First-principles data

| crystal | case | method | remark | 0 K bond dissociation energy [eV] |
|---|---|---|---|---|
| gas-phase dissociation InF3(NCMe) → InF3 + MeCN | NCMe: acetonitrile | B2GP-PLYP-D3(BJ)//ωB97X-D3(BJ) | not checked against measurements | 1.18 |